Q: What does r2SCAN give for a neutral niobium-on-cobalt antisite defect (Nb_Co) (site 4 of 4) in Mg3NbCo8 [No. 156] (36-atom host supercell, chemical potentials taken from the elemental phases)?
A: The formation energy is 0.82 eV.

Task: estimate the PET-OMAD-S (machine-learned potential) result for a neutral Ge vacancy (site 1 of 2) in GeSiC3 [Cm] (50-atom cell, from the pure elements).
Answer: formation energy -0.79 eV

Q: What does HSE06 give for a neutral Y-on-Ga antisite in Y3NiGa3Sn2 [P31m] (27-atom cell, from the pure elements) (remark: doubtful: it includes the strain energy of another functional's geometry)?
A: The formation energy is 0.49 eV.

Q: What does LDA give for a neutral molybdenum vacancy (V_Mo) in WTiMo2S8 [No. 44] (24-atom host supercell, chemical potentials taken from the elemental phases) (remark: doubtful: it includes the strain energy of another functional's geometry)?
A: The formation energy is 6.45 eV.

Task: estimate the r2SCAN+D4 result for a neutral gallium vacancy (V_Ga) (next to 4 P) in In2Ga3P3S3 [No. 6] (33-atom host supercell, chemical potentials taken from the elemental phases) (remark: doubtful: it includes the strain energy of another functional's geometry).
Answer: formation energy 5.01 eV

Q: What does HSE06 give for a neutral Al vacancy in Sc3CoAl3Sn2 [P31m] (27-atom cell, from the pure elements) (remark: doubtful: it includes the strain energy of another functional's geometry)?
A: The formation energy is 2.09 eV.

Q: What does r2SCAN give for a neutral copper interstitial (Cu_i) in CaCu2Zn2 [No. 139] (25-atom host supercell, chemical potentials taken from the elemental phases)?
A: The formation energy is 1.09 eV.

Q: What does PBEsol give for a neutral lithium vacancy (V_Li) (4-fold site) in anticotunnite Li2S (supercell of 48 atoms, under lithium-rich conditions)?
A: The formation energy is 3.14 eV.

Task: estimate the HSE06 result for a neutral barium vacancy (V_Ba) (site 1 of 2) in ordered Ba0.75Ca0.25Se [No. 123] (32-atom host supercell, chemical potentials taken from the elemental phases) (remark: doubtful: it includes the strain energy of another functional's geometry).
Answer: formation energy 7.66 eV

Q: What does HSE06 give for a neutral gallium interstitial (Ga_i) in Mg3Y3Au2Ga [No. 189] (27-atom host supercell, chemical potentials taken from the elemental phases) (remark: doubtful: it includes the strain energy of another functional's geometry)?
A: The formation energy is 1.21 eV.

Q: What does HSE06 give for a neutral silicon vacancy (V_Si) (site 3 of 5) in W4MoGe5Si5 [No. 8] (30-atom host supercell, chemical potentials taken from the elemental phases) (remark: doubtful: it includes the strain energy of another functional's geometry)?
A: The formation energy is 2.75 eV.

Task: estimate the PBEsol result for a neutral nickel vacancy (V_Ni) in Y2IrNi [No. 225] (32-atom host supercell, chemical potentials taken from the elemental phases).
Answer: formation energy 0.25 eV

Q: What does PBEsol give for a neutral oxygen vacancy (V_O) in Sc6In2O [No. 225] (36-atom host supercell, chemical potentials taken from the elemental phases)?
A: The formation energy is 6.37 eV.

Q: What does r2SCAN give for a neutral selenium vacancy (V_Se) in ordered PbS0.75Se0.25 [No. 2] (32-atom host supercell, chemical potentials taken from the elemental phases) (remark: doubtful)?
A: The formation energy is 2.43 eV.

Task: estimate the MS1 result for a neutral strontium vacancy (V_Sr) (site 1 of 2) in Sr8AuP5 [No. 82] (28-atom host supercell, chemical potentials taken from the elemental phases) (remark: doubtful: it includes the strain energy of another functional's geometry).
Answer: formation energy 3.82 eV

Q: What does r2SCAN+rVV10 give for a neutral oxygen vacancy (V_O) (next to 3 In and 1 Zn) in CdZnIn4O8 [No. 12] (28-atom host supercell, chemical potentials taken from the elemental phases)?
A: The formation energy is 3.94 eV.

Task: estimate the PBEsol result for a neutral gallium-on-antimony antisite defect (Ga_Sb) in Au7GaSn2Sb2 [No. 139] (24-atom host supercell, chemical potentials taken from the elemental phases).
Answer: formation energy -0.04 eV

Task: estimate the PBEsol result for a neutral hydrogen interstitial (H_i) in Sr2Pd4P3Sb [No. 115] (30-atom host supercell, chemical potentials taken from the elemental phases).
Answer: formation energy 0.24 eV

Q: What does PET-OMat-S (machine-learned potential) give for a neutral indium-on-gallium antisite defect (In_Ga) (site 3 of 4) in InGa4NAs4 [No. 8] (30-atom host supercell, chemical potentials taken from the elemental phases)?
A: The formation energy is 0.50 eV.

Q: What does vdW-DF2 give for a neutral Zn vacancy (next to 4 Te) in Cd4Zn4S5Te3 [P3m1] (48-atom cell, from the pure elements) (remark: doubtful: it includes the strain energy of another functional's geometry)?
A: The formation energy is 0.56 eV.

Q: What does PBEsol+D3(BJ) give for a neutral arsenic vacancy (V_As) (site 4 of 5) in ordered InP0.375As0.625 [No. 156] (48-atom host supercell, chemical potentials taken from the elemental phases) (remark: doubtful: it includes the strain energy of another functional's geometry)?
A: The formation energy is 2.52 eV.

Task: estimate the r2SCAN result for a neutral Zn-on-Ag antisite (site 2 of 3) in La2Ag4ZnGa3 [P-4m2] (30-atom cell, from the pure elements).
Answer: formation energy -0.33 eV

Q: What does HSE06 give for a neutral carbon-on-nitrogen antisite defect (C_N) in Nb2CN [No. 36] (32-atom host supercell, chemical potentials taken from the elemental phases) (remark: doubtful: it includes the strain energy of another functional's geometry)?
A: The formation energy is 2.20 eV.

Task: estimate the PBEsol result for a neutral silver interstitial (Ag_i) in Ag5Cu [No. 123] (supercell of 24 atoms, under copper-rich conditions).
Answer: formation energy 2.28 eV